DFT results

At the HSE06 level, the (112̄0) surface of BaBi₂O₆ (space group #162) (film thickness 5.6 Å) shows an IP of 8.27 eV.
According to rVV10, a Sb substitutional on S in HInS (space group #2) (on 1 of 8 sublattice sites) (remark: doubtful: the moment doesn't fit the electron count, so bands are partly filled on this k-mesh) has a net μ_spin per cell of 0.669 μB and a maximum atom-resolved spin moment of 0.086 μB.
At the HSE06 level, Ca₂O₆SbSc (space group #14) shows a computed minimum vertical band gap of 6.066 eV.
According to HSE06, the (100) surface of AuNa₃O₂ (space group #136) (film thickness 9.7 Å) has a computed band gap of 2.57 eV.
According to SG4, a neutral Zn vacancy defect (7-fold site) in Ca₃RhZn₃ (space group #2) (28-atom supercell) has a DOS within ~0.4 eV of EF of 0.604 states/eV per atom.
According to LDA, the (112̄0) surface of ordered Al₀.₅Ga₀.₅N (space group #156) (film thickness 4.7 Å) has an IP of 5.72 eV.
At the HSE06 level, the (110) surface of FeGaHfIr (space group #216) (film thickness 4.3 Å) shows a maximum atom-resolved spin moment of 2.774 μB.
According to MACE-MPA-0 (machine-learned potential), Ge₂Ru₄SiTi (space group #47) has an atomic volume of 13.6 Å^3/atom.
According to HSE06, the (010) surface of ScBi3O6 (space group P21/c) (12.3 Å film) has a γ_surf of 0.40 J/m^2.
At the r2SCAN level, a Cd substitutional on In (next to 4 Ag and 8 Ti) in AgIn₃Ti₄ (space group #69) (on 1 of 12 sublattice sites) shows a DOS within ~0.4 eV of EF of 0.964 states/eV per atom.
According to HSE06, a neutral Mg-on-Si antisite (5-fold site) in Sr2MgPd4Si3 (space group P-4m2) (40-atom cell, from the pure elements) (remark: doubtful: it includes the strain energy of another functional's geometry) has an energy of formation of 0.22 eV.
At the PBEsol level, neutral Zn on the Na site in post-perovskite sodium trifluorozincate (supercell size: 30 atoms, reference: pure elements) shows an energy of formation of 3.92 eV.
According to vdW-DF2, BiNbZr₆ (space group #38) has a ΔHf of 0.04 eV/atom.
According to LDA, a two-dimensional (2D) nanosheet of MoS₄Ti (space group #8) (2 layers thick) has an IP of 6.35 eV.
At the r²SCAN+D3(BJ) level, Zn substituting for Al in Ca2Al2Se5 (space group P-3m1) (1 in 8) shows a unit-cell parameter a of 3.990 Å, a length of lattice vector c of 16.69 Å, an avg. dopant–NN distance (4 neighbors) of 2.487 Å and a relative change in volume per atom of -0.287 %.
According to HSE06, a neutral Al-on-Ge antisite (site 1 of 2) in Al2Ge2O7 (space group P21/m) (44-atom cell) has a computed largest eigenvalue gap in the neighborhood of the Fermi level of 2.522 eV, a computed energy gap between occupied and unoccupied states of 2.514 eV, a net μ_spin per cell of 1 μB and a maximum atom-resolved spin moment of 0.449 μB.
At the PET-OMat-S (machine-learned potential) level, a neutral Bi vacancy defect in AgBiPd₆ (space group #123) (supercell size: 32 atoms, reference: pure elements) shows an energy of formation of 2.79 eV.
According to EAM (force field), Ta7Ag (space group Im-3m) has a G_VRH of 63.35 GPa, a Young's modulus (Voigt–Reuss–Hill average) of 168.8 GPa, a C11 of 225.5 GPa, a C12 of 139.2 GPa, a C44 of 81.93 GPa and a max. Γ phonon freq. (computed cell) of 185.8 cm^-1.
At the MS-PBEl level, Al₂CV₃ (space group #213) shows a DOS within ~0.4 eV of EF of 0.499 states/eV per atom.
At the PBEsol level, AlB2PAs2 (space group Imm2) (remark: without LO-TO splitting) shows a highest optical phonon frequency at Γ of 708 cm^-1.
According to PBEsol, a (101) film of CaGe3 (about 13 Å thick, with Sn for the outermost Ge) has a computed band gap of 0.00 eV.
At the r2SCAN level, the (101) surface of Ba4CaF10 (space group I4/m) (10.2 Å film) shows an IP of 7.30 eV.
At the HSEsol level, the (110) surface of Mg₄NiRh (space group #123) (film thickness 6.6 Å) shows a computed band gap of 0.00 eV.
At the r2SCAN level, the (010) surface of Al₃PtTi₂ (space group #65) (film thickness 12.0 Å) shows an average nearest-neighbour interatomic distance of 2.722 Å, a film thickness measured between the outermost atomic centers of 9.950 Å and a shortest interatomic distance d_min of 2.680 Å.